Computed values

compound & symmetry & system & functional & remark & result \\
\hline
TlSbF₆ & #12 & - & HSE06 hybrid DFT & - & calculated minimum vertical band gap 5.633 eV \\
TiSn3S7Se & R3m & - & optB88-vdW & - & calculated minimum vertical band gap 0.515 eV \\
Sc4Se3SCl4 & Fmm2 & - & r2SCAN+D3(BJ) & - & largest normal-mode wavenumber at the simulation cell's Brillouin-zone center 330.4 cm^-1; energy of mixing ΔE_mix (reference states: ScSCl and ScSeCl, both in space group Pmmn) 3.582 meV per atom \\
Zn₂PS₄ & #121 & lattice parameters set to Cu₂PS₄ values & DFT-LDA & - & DOS near EF (about ±0.2 eV) 0.471 states/eV per atom \\
SiSn & #186 & (0001) biaxial strain, ε = -1.5% & MACE-MPA-0 (machine-learned potential) & - & volume 26.8 Å^3/atom \\
Fe2CoPtNi2 & P4mm & -0.8% biaxial strain in the (110) plane & optB88-vdW & - & DOS near EF (about ±0.2 eV) 1.013 states/eV per atom; spin polarization P close to the Fermi level -61.64 %; largest atomic spin magnetic moment 2.663 Bohr magnetons \\
BaLaAuTe3 & P21/m & - & r2SCAN meta-GGA & doubtful: this method may have relaxed the cell to another structure than the given one & electron effective mass 0.46 m0 \\
RbIrF6 & R-3m & - & PET-OMat-S (machine-learned potential) & - & volume 17.7 Å^3/atom \\
In6N2PAs3 & P3m1 & - & HSE06 hybrid DFT & - & calculated bandgap energy 0.00 eV \\
CdCsP & #129 & - & PET-OMat-S+D3(BJ) (machine-learned potential) & without LO-TO splitting & ω_max(Γ) 241 cm^-1 \\
GaSc₂N₃ & #59 & lattice parameters set to Sc₂AlN₃ values & B1WC & - & calculated minimum vertical band gap 1.756 eV \\
GaIn₃P₃As & #8 & - & r2SCAN meta-GGA & without LO-TO splitting & ω_max(Γ) 351 cm^-1 \\
SrOs2O6 & P-31m & +1.5% biaxial strain in the (0001) plane, other dimensions held & r2SCANh & - & strain energy Es 7.150 meV per atom; mean biaxial stress (tension positive) 5.458 GPa \\
AlInSb₂ & #115 & (001) biaxial strain, ε = +1% & r2SCAN meta-GGA & - & strain energy Es 1.476 meV per atom; mean biaxial stress (tension positive) 0.726 GPa \\
Zr2Pt2GaSb & I-42d & - & TASK & - & calculated minimum vertical band gap 1.385 eV \\
RhAuO₂ & #194 & - & TASK & doubtful & direction-averaged hole mass mh (harmonic mean) 3.760 m0 \\
NiMo₃ & #65 & - & HSEsol & - & DOS near EF (about ±0.2 eV) 0.634 states/eV per atom; average electron speed at the Fermi level 5.732 10⁵ m/s \\
Mn2FeCoNi8 & Fmmm & - & MEAM (force field) & not the ground state & modulus of rigidity (Hill average) 74.97 GPa; polycrystalline Young's modulus (Hill) 197.9 GPa; largest normal-mode wavenumber at the simulation cell's Brillouin-zone center 300.7 cm^-1; energy of mixing ΔE_mix (reference states: MnCoNi₄ and MnFeNi₄, both in space group Pmmm) 3.080 meV per atom; Voigt-Reuss-Hill Poisson ratio ν_VRH 0.320; vL (polycrystal) 5.775 km/s \\
Mg3Pd2CuGa3 & P-62m & - & LAK & doubtful: it includes the strain energy of another functional's geometry & ΔEf -0.38 eV atom⁻¹ \\
Ga₂Cu₂Se₃Te & #5 & - & DFT-LDA & doubtful: the gap is so narrow that the bands may be crossed or inverted & calculated minimum vertical band gap 0.076 eV \\
TiZrTe₄ & #12 & - & rev-vdW-DF2 & - & calculated bandgap energy 0.00 eV \\
Zn₃Cu₂Mg & #191 & - & OFR2 & - & volume 14.6 Å^3/atom \\
MgNi₂La & #166 & lattice parameters set to LaNi₂In values & optB88-vdW & - & calculated bandgap energy 0.00 eV \\
InAlMo2O8 & P-3m1 & -0.5% biaxial strain in the (0001) plane & r2SCAN meta-GGA & - & lowest optical phonon frequency at Γ (imaginary shown as negative) -40.94 cm^-1; mean electronic dielectric constant ε∞ 3.493; orientationally averaged refractive index in the long-wavelength limit 1.869; refractive index difference ne − no -0.086 \\